Computed values

[r²SCAN] NiCo4 (space group I4/m): first-neighbor distance r(Co–Co) = 2.46 angstrom, shortest Co–Ni bond length = 2.47 angstrom
[r²SCAN] ScZrAu2 (space group P4/mmm): ε″ (interband, 3 eV) = 7.3, ε″ (interband, 5 eV) = 8.2